NdPS4 (I41/acd); DFT (r2SCAN); distance to the next valence band 0.00 eV
C<sub>6</sub>H<sub>12</sub>O<sub>2</sub>N<sub>2</sub> (P-1); r²SCAN+rVV10; distance to the next valence band 0.06 eV
C6H14Cl3N2NaO8 (P-1); r²SCAN+rVV10; distance to the next valence band 0.10 eV
Tl2ZnGeS4 (I-42m); r²SCAN+rVV10; distance to the next valence band 0.83 eV
thallium nickel platinum selenide (Tl<sub>2</sub>Ni<sub>3</sub>PtSe<sub>6</sub>) (P-3m1); DFT (r2SCAN); distance to the next valence band 0.41 eV
lithium silver chloride (LiAgCl<sub>2</sub>) (I-42d); DFT (r2SCAN); distance to the next valence band 0.15 eV
zinc fluoride (ZnF<sub>6</sub>) (P-1); r²SCAN+rVV10; distance to the next valence band 1.25 eV
Cs3Sc3ZrS8 (R-3m); r²SCAN+rVV10; distance to the next valence band 0.00 eV
cesium dysprosium yttrium selenide (Cs<sub>3</sub>DyY<sub>2</sub>Se<sub>6</sub>) (C2/m); r²SCAN+rVV10; distance to the next valence band 0.00 eV
SrGa2Ge2O8 (P21/c); DFT (r2SCAN); distance to the next valence band 0.00 eV
C<sub>4</sub>H<sub>20</sub>I<sub>8</sub>N<sub>2</sub>O<sub>4</sub>Sb<sub>2</sub> (P2<sub>1</sub>/c); r²SCAN+rVV10; distance to the next valence band 0.40 eV
Ge (P42/mnm); DFT (r2SCAN); distance to the next valence band 0.00 eV